Relaxed structures from a DFT study of F at the Σ17 (410)[001] symmetric tilt grain boundary in fcc Cu

They can include metastable forms and reference structures, such as a clean host or a free molecule. Learned potentials proposed many of the starting structures, and made any amorphous part.

A periodic cell (Cu162F), relaxed in r2SCAN with the first 27 atoms held:
163
Lattice="5.3635 -7.3714 0 5.3635 7.3714 0 0 0 23.923" pbc="T T T"
Cu 3.576 -4.219 0
Cu 7.151 -4.219 0
Cu 1.788 -2.368 0
Cu 5.363 -2.368 0
Cu 8.939 -2.368 0
Cu 3.576 -0.563 0
Cu 7.151 -0.563 0
Cu 5.363 3.152 0
Cu 5.363 6.808 0
Cu 5.363 -5.794 1.153
Cu 3.576 1.577 1.153
Cu 7.151 1.577 1.153
Cu 1.788 -0.205 1.53
Cu 5.363 -0.205 1.53
Cu 8.939 -0.205 1.53
Cu 3.576 -2.046 1.851
Cu 7.151 -2.046 1.851
Cu 5.363 5.325 1.851
Cu 3.576 -2.046 22.072
Cu 7.151 -2.046 22.072
Cu 5.363 5.325 22.072
Cu 1.788 -0.205 22.393
Cu 5.363 -0.205 22.393
Cu 8.939 -0.205 22.393
Cu 5.363 -5.794 22.77
Cu 3.576 1.577 22.77
Cu 7.151 1.577 22.77
Cu 5.361 -3.663 2.184
Cu 3.573 3.707 2.179
Cu 7.151 3.709 2.186
Cu 1.784 2.004 2.72
Cu 5.364 2.005 2.717
Cu 8.938 2.004 2.726
Cu 5.357 -7.183 3.192
Cu 3.572 0.186 3.184
Cu 7.153 0.186 3.191
Cu 1.781 -1.557 3.595
Cu 5.366 -1.561 3.593
Cu 8.937 -1.56 3.596
Cu 3.571 -3.26 4.011
Cu 7.151 -3.265 4.003
Cu 5.356 4.109 4.002
Cu 5.359 -4.976 4.422
Cu 3.575 2.388 4.405
Cu 7.148 2.392 4.418
Cu 1.782 0.645 4.863
Cu 5.364 0.639 4.856
Cu 8.933 0.64 4.879
Cu 3.575 -1.104 5.305
Cu 7.155 -1.117 5.324
Cu 5.35 6.264 5.324
Cu 5.372 -2.836 5.739
Cu 3.572 4.524 5.745
Cu 7.132 4.536 5.736
Cu 5.354 2.797 6.146
Cu 3.563 -4.563 6.16
Cu 7.164 -4.567 6.151
Cu 5.357 -6.29 6.582
Cu 3.584 1.072 6.573
Cu 7.14 1.065 6.582
Cu 1.779 -0.656 7.006
Cu 5.372 -0.658 7.012
Cu 8.927 -0.682 7.042
Cu 3.565 -2.39 7.421
Cu 7.171 -2.429 7.496
Cu 5.338 4.951 7.48
Cu 5.374 -4.134 7.87
Cu 3.606 3.222 7.907
Cu 7.091 3.22 7.869
Cu 1.818 1.519 8.292
Cu 5.359 1.51 8.336
Cu 8.913 1.494 8.303
Cu 3.575 -0.22 8.724
Cu 5.354 7.131 8.719
Cu 7.153 -0.243 8.759
Cu 1.755 -1.98 9.13
Cu 5.355 -1.979 9.121
Cu 8.953 -2.036 9.246
Cu 3.438 -3.697 9.463
Cu 7.199 -3.749 9.681
Cu 5.392 3.645 9.762
Cu 5.409 -5.477 9.944
Cu 3.601 2.017 10.103
Cu 7.142 1.983 10.086
Cu 5.354 0.142 10.426
Cu 1.798 0.212 10.415
Cu 8.945 0.164 10.437
Cu 7.111 -1.65 10.835
Cu 3.471 -1.593 10.785
Cu 5.428 5.787 10.819
F 4.674 -3.799 11.06
Cu 3.616 4.2 11.825
Cu 5.372 -6.787 11.961
Cu 3.591 0.518 11.967
Cu 7.143 0.505 11.964
Cu 5.373 2.322 11.964
Cu 1.861 2.351 11.985
Cu 8.794 2.264 12.086
Cu 7.045 4.228 12.202
Cu 5.601 -3.04 12.614
Cu 5.281 5.81 13.135
Cu 3.567 -1.584 13.15
Cu 7.357 -1.558 13.177
Cu 5.383 0.147 13.511
Cu 1.785 0.194 13.503
Cu 8.969 0.251 13.543
Cu 3.612 1.984 13.843
Cu 5.412 -5.338 13.87
Cu 7.117 2.017 13.855
Cu 3.575 -3.722 14.226
Cu 5.338 3.656 14.183
Cu 7.261 -3.72 14.257
Cu 1.763 -2.015 14.706
Cu 5.412 -1.98 14.778
Cu 8.997 -1.975 14.835
Cu 3.582 -0.211 15.2
Cu 7.18 -0.187 15.22
Cu 5.388 7.182 15.211
Cu 1.821 1.531 15.614
Cu 5.375 1.522 15.604
Cu 8.959 1.556 15.625
Cu 5.392 -4.123 16.022
Cu 3.613 3.231 16.03
Cu 7.149 3.238 16.016
Cu 3.578 -2.41 16.425
Cu 7.183 -2.401 16.464
Cu 5.398 4.959 16.459
Cu 1.803 -0.662 16.888
Cu 5.376 -0.655 16.9
Cu 8.963 -0.633 16.922
Cu 5.385 -6.271 17.348
Cu 3.591 1.084 17.351
Cu 7.162 1.097 17.354
Cu 7.171 -4.552 17.766
Cu 3.587 -4.548 17.765
Cu 5.377 2.809 17.773
Cu 5.371 -2.83 18.168
Cu 3.597 4.543 18.177
Cu 7.165 4.535 18.177
Cu 3.582 -1.105 18.597
Cu 7.163 -1.096 18.605
Cu 5.382 6.276 18.604
Cu 1.8 0.649 19.053
Cu 5.37 0.646 19.058
Cu 8.951 0.658 19.062
Cu 5.372 -4.967 19.509
Cu 3.582 2.401 19.509
Cu 7.16 2.401 19.514
Cu 3.583 -3.255 19.917
Cu 7.159 -3.252 19.911
Cu 5.372 4.117 19.916
Cu 1.794 -1.555 20.326
Cu 5.368 -1.555 20.322
Cu 8.947 -1.552 20.325
Cu 5.37 -7.178 20.734
Cu 3.579 0.19 20.733
Cu 7.155 0.192 20.735
Cu 1.791 2.011 21.202
Cu 5.366 2.009 21.201
Cu 8.943 2.011 21.206
Cu 5.367 -3.659 21.741
Cu 3.578 3.712 21.74
Cu 7.153 3.711 21.741

A periodic cell (Cu161F), relaxed in r2SCAN with the first 27 atoms held:
162
Lattice="5.3635 -7.3714 0 5.3635 7.3714 0 0 0 23.923" pbc="T T T"
Cu 3.576 -4.219 0
Cu 7.151 -4.219 0
Cu 1.788 -2.368 0
Cu 5.363 -2.368 0
Cu 8.939 -2.368 0
Cu 3.576 -0.563 0
Cu 7.151 -0.563 0
Cu 5.363 3.152 0
Cu 5.363 6.808 0
Cu 5.363 -5.794 1.153
Cu 3.576 1.577 1.153
Cu 7.151 1.577 1.153
Cu 1.788 -0.205 1.53
Cu 5.363 -0.205 1.53
Cu 8.939 -0.205 1.53
Cu 3.576 -2.046 1.851
Cu 7.151 -2.046 1.851
Cu 5.363 5.325 1.851
Cu 3.576 -2.046 22.072
Cu 7.151 -2.046 22.072
Cu 5.363 5.325 22.072
Cu 1.788 -0.205 22.393
Cu 5.363 -0.205 22.393
Cu 8.939 -0.205 22.393
Cu 5.363 -5.794 22.77
Cu 3.576 1.577 22.77
Cu 7.151 1.577 22.77
Cu 5.364 -3.661 2.194
Cu 3.575 3.71 2.197
Cu 7.151 3.71 2.197
Cu 1.789 2.007 2.734
Cu 5.363 2.007 2.736
Cu 8.94 2.007 2.735
Cu 5.365 -7.18 3.203
Cu 3.577 0.192 3.205
Cu 7.152 0.194 3.206
Cu 1.792 -1.552 3.613
Cu 5.365 -1.552 3.612
Cu 8.939 -1.551 3.614
Cu 7.152 -3.251 4.028
Cu 3.579 -3.25 4.026
Cu 5.363 4.12 4.027
Cu 5.368 -4.965 4.433
Cu 3.575 2.405 4.441
Cu 7.154 2.406 4.44
Cu 1.791 0.653 4.889
Cu 5.366 0.654 4.898
Cu 8.943 0.653 4.892
Cu 3.585 -1.096 5.353
Cu 7.151 -1.096 5.355
Cu 5.368 6.274 5.35
Cu 5.37 -2.822 5.784
Cu 3.576 4.548 5.781
Cu 7.158 4.548 5.779
Cu 3.59 -4.545 6.187
Cu 7.151 -4.547 6.191
Cu 5.366 2.827 6.187
Cu 5.373 -6.27 6.602
Cu 3.573 1.101 6.614
Cu 7.164 1.102 6.61
Cu 1.796 -0.648 7.056
Cu 5.371 -0.639 7.077
Cu 8.947 -0.648 7.06
Cu 3.589 -2.401 7.527
Cu 7.155 -2.398 7.532
Cu 5.37 4.969 7.521
Cu 3.571 3.252 7.938
Cu 7.168 3.252 7.931
Cu 5.376 -4.118 7.957
Cu 5.368 1.552 8.346
Cu 1.774 1.552 8.371
Cu 8.97 1.559 8.352
Cu 5.378 7.178 8.749
Cu 3.568 -0.183 8.763
Cu 7.173 -0.181 8.76
Cu 1.806 -1.994 9.213
Cu 5.37 -1.985 9.23
Cu 8.946 -1.995 9.227
Cu 5.371 3.639 9.738
Cu 3.599 -3.706 9.767
Cu 7.15 -3.702 9.783
Cu 3.573 2.045 10.109
Cu 7.169 2.049 10.101
Cu 5.378 -5.321 10.196
Cu 5.372 0.216 10.429
Cu 8.955 0.257 10.414
Cu 1.767 0.236 10.462
Cu 3.571 -1.566 10.808
Cu 7.168 -1.556 10.809
Cu 5.398 5.713 10.781
Cu 5.381 -3.181 11.962
F 10.459 0.046 11.969
Cu 3.584 0.568 11.96
Cu 7.157 0.582 11.959
Cu 1.821 2.375 11.96
Cu 5.369 2.383 11.961
Cu 8.894 2.434 11.961
Cu 3.569 4.22 11.957
Cu 7.153 4.239 11.955
Cu 3.569 -1.571 13.112
Cu 7.169 -1.562 13.112
Cu 5.394 5.696 13.138
Cu 1.765 0.226 13.455
Cu 5.371 0.212 13.49
Cu 8.949 0.25 13.509
Cu 5.376 -5.328 13.725
Cu 3.571 2.04 13.812
Cu 7.168 2.046 13.82
Cu 7.148 -3.707 14.141
Cu 3.599 -3.711 14.154
Cu 5.369 3.63 14.19
Cu 1.804 -2.001 14.709
Cu 5.369 -1.988 14.691
Cu 8.944 -2.002 14.694
Cu 3.567 -0.187 15.157
Cu 7.171 -0.186 15.162
Cu 5.376 7.167 15.17
Cu 1.772 1.544 15.55
Cu 5.367 1.547 15.577
Cu 8.97 1.552 15.571
Cu 5.375 -4.122 15.965
Cu 3.568 3.246 15.984
Cu 7.167 3.246 15.992
Cu 3.589 -2.406 16.394
Cu 7.153 -2.401 16.39
Cu 5.368 4.964 16.402
Cu 5.368 -0.641 16.849
Cu 1.794 -0.653 16.864
Cu 8.947 -0.652 16.861
Cu 5.372 -6.278 17.319
Cu 3.571 1.097 17.308
Cu 7.162 1.097 17.311
Cu 3.589 -4.55 17.735
Cu 7.151 -4.549 17.731
Cu 5.366 2.824 17.734
Cu 5.369 -2.825 18.138
Cu 3.575 4.545 18.142
Cu 7.158 4.544 18.144
Cu 3.584 -1.097 18.569
Cu 7.151 -1.097 18.567
Cu 5.367 6.27 18.573
Cu 1.791 0.649 19.031
Cu 8.943 0.649 19.029
Cu 5.366 0.654 19.024
Cu 5.366 -4.968 19.489
Cu 3.576 2.403 19.482
Cu 7.154 2.403 19.483
Cu 3.578 -3.251 19.896
Cu 7.152 -3.251 19.895
Cu 5.364 4.119 19.897
Cu 1.791 -1.553 20.309
Cu 5.366 -1.551 20.308
Cu 8.938 -1.552 20.308
Cu 5.364 -7.182 20.72
Cu 3.578 0.192 20.717
Cu 7.151 0.192 20.717
Cu 1.79 2.006 21.188
Cu 5.364 2.006 21.186
Cu 8.939 2.006 21.188
Cu 5.365 -3.661 21.726
Cu 3.576 3.71 21.726
Cu 7.15 3.709 21.726

A periodic cell (Cu161F), relaxed in r2SCAN with the first 27 atoms held:
162
Lattice="5.3635 -7.3714 0 5.3635 7.3714 0 0 0 23.923" pbc="T T T"
Cu 3.576 -4.219 0
Cu 7.151 -4.219 0
Cu 1.788 -2.368 0
Cu 5.363 -2.368 0
Cu 8.939 -2.368 0
Cu 3.576 -0.563 0
Cu 7.151 -0.563 0
Cu 5.363 3.152 0
Cu 5.363 6.808 0
Cu 5.363 -5.794 1.153
Cu 3.576 1.577 1.153
Cu 7.151 1.577 1.153
Cu 1.788 -0.205 1.53
Cu 5.363 -0.205 1.53
Cu 8.939 -0.205 1.53
Cu 3.576 -2.046 1.851
Cu 7.151 -2.046 1.851
Cu 5.363 5.325 1.851
Cu 3.576 -2.046 22.072
Cu 7.151 -2.046 22.072
Cu 5.363 5.325 22.072
Cu 1.788 -0.205 22.393
Cu 5.363 -0.205 22.393
Cu 8.939 -0.205 22.393
Cu 5.363 -5.794 22.77
Cu 3.576 1.577 22.77
Cu 7.151 1.577 22.77
Cu 5.365 -3.661 2.193
Cu 3.575 3.709 2.19
Cu 7.152 3.71 2.19
Cu 1.787 2.005 2.731
Cu 5.364 2.007 2.727
Cu 8.941 2.006 2.729
Cu 5.364 -7.181 3.201
Cu 3.575 0.19 3.198
Cu 7.154 0.19 3.199
Cu 1.789 -1.555 3.607
Cu 5.367 -1.553 3.607
Cu 8.941 -1.555 3.607
Cu 3.578 -3.254 4.019
Cu 7.153 -3.253 4.019
Cu 5.364 4.117 4.015
Cu 5.366 -4.97 4.432
Cu 3.575 2.401 4.425
Cu 7.157 2.4 4.425
Cu 1.789 0.646 4.886
Cu 8.944 0.647 4.886
Cu 5.367 0.652 4.876
Cu 3.577 -1.1 5.34
Cu 7.159 -1.099 5.339
Cu 5.368 6.267 5.345
Cu 5.369 -2.824 5.769
Cu 3.585 4.542 5.767
Cu 7.153 4.541 5.767
Cu 3.582 -4.55 6.175
Cu 7.156 -4.551 6.174
Cu 5.37 2.82 6.162
Cu 5.371 -6.281 6.6
Cu 3.579 1.094 6.595
Cu 7.161 1.095 6.595
Cu 5.371 -0.635 7.032
Cu 1.794 -0.66 7.059
Cu 8.95 -0.658 7.056
Cu 3.573 -2.402 7.501
Cu 7.172 -2.402 7.499
Cu 5.373 4.958 7.526
Cu 5.374 -4.124 7.923
Cu 3.59 3.243 7.917
Cu 7.153 3.243 7.918
Cu 1.799 1.531 8.332
Cu 8.947 1.532 8.332
Cu 5.37 1.562 8.326
Cu 3.586 -0.19 8.748
Cu 7.159 -0.188 8.747
Cu 5.375 7.155 8.747
Cu 5.376 -1.974 9.13
Cu 1.808 -2.02 9.238
Cu 8.94 -2.015 9.228
Cu 3.588 -3.729 9.698
Cu 7.16 -3.725 9.699
Cu 5.369 3.656 9.762
Cu 5.375 -5.371 10.066
Cu 3.568 2.055 10.112
Cu 7.174 2.057 10.113
Cu 1.804 0.189 10.436
Cu 8.942 0.192 10.434
Cu 5.374 0.257 10.394
Cu 3.612 -1.592 10.785
Cu 7.147 -1.587 10.784
Cu 5.37 5.791 10.809
Cu 7.152 4.203 11.942
Cu 5.373 -6.799 11.96
F 5.348 -2.333 11.992
Cu 3.592 0.555 11.958
Cu 7.151 0.556 11.96
Cu 1.782 2.374 11.962
Cu 5.37 2.36 11.961
Cu 8.962 2.37 11.964
Cu 3.587 4.207 11.967
Cu 3.601 -1.599 13.132
Cu 7.135 -1.599 13.13
Cu 5.376 5.782 13.11
Cu 1.804 0.185 13.482
Cu 8.94 0.185 13.482
Cu 5.37 0.26 13.526
Cu 3.568 2.052 13.808
Cu 7.174 2.054 13.808
Cu 5.371 -5.377 13.855
Cu 3.586 -3.735 14.226
Cu 7.159 -3.733 14.223
Cu 5.37 3.651 14.163
Cu 1.807 -2.023 14.688
Cu 8.936 -2.02 14.685
Cu 5.37 -1.979 14.791
Cu 3.584 -0.194 15.172
Cu 7.156 -0.194 15.171
Cu 5.372 7.15 15.17
Cu 1.796 1.527 15.589
Cu 8.946 1.527 15.589
Cu 5.37 1.558 15.598
Cu 5.373 -4.13 15.999
Cu 3.589 3.239 16.004
Cu 7.152 3.24 16.005
Cu 3.572 -2.406 16.422
Cu 7.17 -2.406 16.419
Cu 5.369 4.957 16.395
Cu 1.791 -0.662 16.863
Cu 8.947 -0.661 16.862
Cu 5.369 -0.638 16.891
Cu 5.37 -6.286 17.32
Cu 3.577 1.091 17.326
Cu 7.161 1.092 17.327
Cu 3.584 -4.554 17.749
Cu 7.155 -4.554 17.748
Cu 5.368 2.819 17.759
Cu 5.368 -2.829 18.154
Cu 3.583 4.54 18.154
Cu 7.151 4.54 18.154
Cu 3.575 -1.102 18.582
Cu 7.158 -1.1 18.582
Cu 5.368 6.267 18.576
Cu 1.789 0.645 19.036
Cu 8.945 0.645 19.035
Cu 5.365 0.651 19.044
Cu 5.365 -4.973 19.491
Cu 3.575 2.399 19.498
Cu 7.157 2.399 19.497
Cu 3.576 -3.254 19.903
Cu 7.153 -3.254 19.903
Cu 5.366 4.118 19.907
Cu 1.788 -1.555 20.315
Cu 5.363 -1.554 20.314
Cu 8.942 -1.555 20.314
Cu 5.365 -7.182 20.723
Cu 3.575 0.189 20.724
Cu 7.154 0.19 20.724
Cu 1.787 2.006 21.193
Cu 5.365 2.007 21.195
Cu 8.941 2.006 21.193
Cu 5.363 -3.661 21.729
Cu 3.575 3.71 21.731
Cu 7.153 3.71 21.733

A slab (Cu162F), relaxed in r2SCAN with the first 27 atoms held:
163
Lattice="5.3635 -7.3714 0 5.3635 7.3714 0 0 0 35.94" pbc="T T F"
Cu 3.577 -2.036 16.774
Cu 7.152 -2.036 16.774
Cu 5.364 5.335 16.774
Cu 1.789 -0.191 17.088
Cu 5.364 -0.191 17.088
Cu 8.94 -0.191 17.088
Cu 5.364 -5.777 17.466
Cu 3.577 1.594 17.466
Cu 7.152 1.594 17.466
Cu 3.577 -4.198 18.611
Cu 7.152 -4.198 18.611
Cu 1.789 -2.352 18.621
Cu 5.364 -2.352 18.621
Cu 8.94 -2.352 18.621
Cu 3.577 -0.542 18.62
Cu 7.152 -0.542 18.62
Cu 5.364 3.173 18.611
Cu 5.364 6.829 18.62
Cu 5.364 -5.769 19.77
Cu 3.577 1.602 19.77
Cu 7.152 1.602 19.77
Cu 1.789 -0.186 20.148
Cu 5.364 -0.186 20.148
Cu 8.94 -0.186 20.148
Cu 3.577 -2.028 20.471
Cu 7.152 -2.028 20.471
Cu 5.364 5.343 20.471
Cu 5.371 -6.646 6.473
Cu 3.584 0.724 6.472
Cu 7.16 0.725 6.472
Cu 1.796 2.412 6.861
Cu 5.372 2.412 6.86
Cu 8.947 2.413 6.86
Cu 5.371 -3.24 7.255
Cu 3.584 4.131 7.255
Cu 7.159 4.132 7.255
Cu 3.584 -1.514 7.617
Cu 7.16 -1.514 7.617
Cu 5.372 5.858 7.617
Cu 1.796 0.192 8.031
Cu 5.372 0.192 8.031
Cu 8.947 0.192 8.031
Cu 5.371 -5.391 8.53
Cu 3.584 1.98 8.53
Cu 7.159 1.98 8.53
Cu 3.584 -3.638 8.946
Cu 7.16 -3.638 8.947
Cu 5.372 3.734 8.947
Cu 1.797 -1.913 9.365
Cu 5.373 -1.913 9.366
Cu 8.949 -1.913 9.366
Cu 3.584 -0.193 9.805
Cu 7.16 -0.193 9.805
Cu 5.372 7.179 9.805
Cu 1.796 1.536 10.244
Cu 5.372 1.536 10.244
Cu 8.947 1.536 10.244
Cu 5.372 -4.099 10.677
Cu 3.585 3.273 10.678
Cu 7.16 3.272 10.678
Cu 3.584 -2.367 11.11
Cu 7.16 -2.367 11.11
Cu 5.372 5.005 11.109
Cu 1.795 -0.634 11.543
Cu 5.37 -0.634 11.543
Cu 8.946 -0.634 11.543
Cu 5.369 -6.268 11.989
Cu 3.581 1.103 11.989
Cu 7.157 1.103 11.989
Cu 3.581 -4.538 12.42
Cu 7.157 -4.538 12.42
Cu 5.369 2.834 12.42
Cu 5.368 -2.81 12.841
Cu 3.58 4.561 12.842
Cu 7.155 4.561 12.842
Cu 3.579 -1.079 13.273
Cu 7.155 -1.079 13.274
Cu 5.367 6.292 13.274
Cu 1.791 0.664 13.715
Cu 5.366 0.664 13.715
Cu 8.942 0.664 13.716
Cu 5.366 -4.959 14.171
Cu 3.578 2.413 14.171
Cu 7.154 2.413 14.171
Cu 3.578 -3.239 14.589
Cu 7.153 -3.24 14.589
Cu 5.365 4.132 14.59
Cu 1.79 -1.537 15.008
Cu 5.366 -1.537 15.007
Cu 8.941 -1.537 15.007
Cu 5.365 -7.164 15.417
Cu 3.577 0.207 15.417
Cu 7.153 0.207 15.417
Cu 1.789 2.018 15.878
Cu 5.365 2.018 15.878
Cu 8.941 2.018 15.878
Cu 5.365 -3.648 16.418
Cu 3.577 3.723 16.419
Cu 7.153 3.723 16.419
Cu 5.364 -3.641 20.824
Cu 3.576 3.73 20.821
Cu 7.152 3.73 20.82
Cu 1.789 2.026 21.355
Cu 5.365 2.028 21.353
Cu 8.941 2.026 21.354
Cu 5.365 -7.158 21.822
Cu 3.576 0.215 21.82
Cu 7.154 0.215 21.82
Cu 1.788 -1.531 22.235
Cu 5.365 -1.53 22.234
Cu 8.942 -1.531 22.234
Cu 3.575 -3.231 22.649
Cu 7.155 -3.231 22.649
Cu 5.364 4.137 22.653
Cu 5.366 -4.949 23.064
Cu 3.577 2.423 23.063
Cu 7.154 2.424 23.062
Cu 1.791 0.674 23.516
Cu 5.367 0.682 23.508
Cu 8.943 0.674 23.515
Cu 3.577 -1.067 23.965
Cu 7.159 -1.066 23.964
Cu 5.367 6.296 23.972
Cu 5.369 -2.798 24.399
Cu 3.588 4.572 24.407
Cu 7.15 4.573 24.405
Cu 3.581 -4.523 24.812
Cu 7.159 -4.524 24.812
Cu 5.371 2.845 24.825
Cu 5.371 -6.261 25.243
Cu 3.581 1.122 25.247
Cu 7.16 1.122 25.247
Cu 1.797 -0.626 25.7
Cu 5.371 -0.602 25.671
Cu 8.944 -0.626 25.7
Cu 3.575 -2.351 26.126
Cu 7.167 -2.351 26.126
Cu 5.371 5.017 26.175
Cu 5.371 -4.091 26.551
Cu 3.581 3.306 26.566
Cu 7.162 3.306 26.566
Cu 1.792 1.567 26.976
Cu 5.37 1.579 27.003
Cu 8.95 1.567 26.976
Cu 3.599 -0.178 27.42
Cu 7.142 -0.178 27.42
Cu 5.37 7.179 27.403
Cu 5.371 -1.945 27.796
Cu 1.848 -1.976 27.96
Cu 8.893 -1.976 27.96
Cu 3.625 -3.673 28.296
Cu 7.117 -3.673 28.297
Cu 5.372 3.702 28.326
Cu 5.37 -5.431 28.675
Cu 3.546 2.01 28.663
Cu 7.196 2.01 28.663
Cu 1.815 0.239 29.064
Cu 8.927 0.239 29.064
Cu 5.371 0.396 29.116
Cu 3.657 -1.457 29.52
Cu 7.086 -1.454 29.521
Cu 5.37 5.943 29.457
F 5.374 -1.054 30.617

A slab (Cu161F), relaxed in r2SCAN with the first 27 atoms held:
162
Lattice="5.3635 -7.3714 0 5.3635 7.3714 0 0 0 35.94" pbc="T T F"
Cu 3.577 -2.036 16.774
Cu 7.152 -2.036 16.774
Cu 5.364 5.335 16.774
Cu 1.789 -0.191 17.088
Cu 5.364 -0.191 17.088
Cu 8.94 -0.191 17.088
Cu 5.364 -5.777 17.466
Cu 3.577 1.594 17.466
Cu 7.152 1.594 17.466
Cu 3.577 -4.198 18.611
Cu 7.152 -4.198 18.611
Cu 1.789 -2.352 18.621
Cu 5.364 -2.352 18.621
Cu 8.94 -2.352 18.621
Cu 3.577 -0.542 18.62
Cu 7.152 -0.542 18.62
Cu 5.364 3.173 18.611
Cu 5.364 6.829 18.62
Cu 5.364 -5.769 19.77
Cu 3.577 1.602 19.77
Cu 7.152 1.602 19.77
Cu 1.789 -0.186 20.148
Cu 5.364 -0.186 20.148
Cu 8.94 -0.186 20.148
Cu 3.577 -2.028 20.471
Cu 7.152 -2.028 20.471
Cu 5.364 5.343 20.471
Cu 5.374 -6.653 6.475
Cu 3.588 0.718 6.474
Cu 7.163 0.718 6.473
Cu 1.799 2.405 6.862
Cu 5.375 2.405 6.862
Cu 8.95 2.406 6.861
Cu 5.375 -3.247 7.256
Cu 3.587 4.124 7.257
Cu 7.162 4.125 7.256
Cu 3.588 -1.521 7.618
Cu 7.163 -1.521 7.618
Cu 5.375 5.851 7.619
Cu 1.799 0.185 8.033
Cu 5.375 0.185 8.033
Cu 8.95 0.185 8.034
Cu 5.374 -5.398 8.531
Cu 3.587 1.973 8.531
Cu 7.162 1.973 8.531
Cu 3.587 -3.644 8.948
Cu 7.163 -3.644 8.948
Cu 5.375 3.727 8.948
Cu 1.8 -1.919 9.367
Cu 5.376 -1.92 9.367
Cu 8.951 -1.92 9.367
Cu 3.587 -0.199 9.806
Cu 7.162 -0.199 9.807
Cu 5.375 7.173 9.806
Cu 1.799 1.531 10.245
Cu 5.375 1.53 10.246
Cu 8.95 1.531 10.245
Cu 5.375 -4.104 10.679
Cu 3.588 3.267 10.68
Cu 7.163 3.267 10.679
Cu 3.586 -2.372 11.11
Cu 7.162 -2.372 11.111
Cu 5.375 5 11.111
Cu 1.797 -0.639 11.543
Cu 5.372 -0.639 11.544
Cu 8.949 -0.639 11.544
Cu 5.371 -6.273 11.99
Cu 3.583 1.099 11.99
Cu 7.159 1.099 11.99
Cu 3.583 -4.542 12.422
Cu 7.159 -4.542 12.421
Cu 5.371 2.83 12.422
Cu 5.369 -2.814 12.842
Cu 3.582 4.557 12.843
Cu 7.157 4.557 12.843
Cu 3.58 -1.083 13.274
Cu 7.157 -1.082 13.274
Cu 5.369 6.289 13.274
Cu 1.792 0.66 13.715
Cu 5.367 0.66 13.715
Cu 8.944 0.66 13.715
Cu 5.368 -4.962 14.171
Cu 3.579 2.41 14.171
Cu 7.156 2.41 14.171
Cu 3.579 -3.242 14.591
Cu 7.154 -3.241 14.59
Cu 5.366 4.13 14.591
Cu 1.791 -1.539 15.009
Cu 5.367 -1.539 15.007
Cu 8.942 -1.539 15.008
Cu 5.366 -7.165 15.418
Cu 3.578 0.205 15.417
Cu 7.154 0.206 15.417
Cu 1.79 2.017 15.878
Cu 5.365 2.016 15.877
Cu 8.941 2.017 15.877
Cu 5.365 -3.649 16.417
Cu 3.577 3.722 16.419
Cu 7.153 3.722 16.418
Cu 5.365 -3.642 20.822
Cu 3.578 3.73 20.823
Cu 7.15 3.73 20.819
Cu 1.79 2.024 21.356
Cu 5.365 2.026 21.356
Cu 8.94 2.026 21.354
Cu 5.365 -7.158 21.822
Cu 3.578 0.213 21.821
Cu 7.152 0.214 21.822
Cu 1.789 -1.53 22.235
Cu 5.365 -1.532 22.232
Cu 8.94 -1.531 22.234
Cu 3.577 -3.232 22.647
Cu 7.155 -3.234 22.645
Cu 5.364 4.139 22.657
Cu 5.365 -4.95 23.062
Cu 3.58 2.421 23.064
Cu 7.152 2.426 23.062
Cu 1.793 0.674 23.517
Cu 5.37 0.674 23.516
Cu 8.939 0.677 23.513
Cu 3.583 -1.069 23.969
Cu 7.155 -1.074 23.968
Cu 5.362 6.303 23.969
Cu 5.374 -2.801 24.398
Cu 3.581 4.57 24.406
Cu 7.157 4.574 24.401
Cu 3.581 -4.521 24.815
Cu 7.161 -4.523 24.811
Cu 5.369 2.837 24.831
Cu 5.367 -6.252 25.241
Cu 7.156 1.117 25.243
Cu 3.591 1.115 25.251
Cu 1.797 -0.623 25.692
Cu 5.378 -0.617 25.691
Cu 8.93 -0.62 25.693
Cu 3.585 -2.35 26.133
Cu 5.375 5.016 26.14
Cu 7.162 -2.347 26.151
Cu 5.366 -4.076 26.558
Cu 3.591 3.297 26.564
Cu 7.152 3.298 26.554
Cu 5.381 1.542 27.028
Cu 1.795 1.558 26.962
Cu 8.937 1.572 26.97
Cu 3.603 -0.19 27.426
Cu 5.355 7.184 27.385
Cu 7.144 -0.209 27.464
Cu 1.824 -1.974 27.907
Cu 8.908 -1.955 27.907
Cu 5.386 -1.942 27.867
Cu 3.596 -3.662 28.294
Cu 7.144 -3.688 28.254
Cu 5.361 3.701 28.306
Cu 5.368 -5.394 28.658
Cu 3.557 1.991 28.653
Cu 7.182 1.99 28.653
Cu 1.77 0.26 29.038
Cu 8.96 0.267 29.041
Cu 5.418 0.323 29.169
Cu 5.382 5.929 29.428
Cu 3.538 -1.477 29.516
F 4.762 -0.629 30.724
